First-principles data

Formula	Symmetry	Case	Theory	Result
Rb₂Cu₂TiS₄	No. 132	In_Ti center, sublattice concentration 1/4	r2SCAN meta-GGA	lattice parameter a 5.619 Å; c-axis lattice parameter 13.34 Å; average nearest-neighbor distance at the 4-coordinate dopant site 2.449 Å; relative change in volume per atom 1.366 %
TiAlN	No. 119	V_Ti⁰ center, 30-atom supercell, elemental reference states	DFT (PBEsol)	formation energy E_f 2.31 eV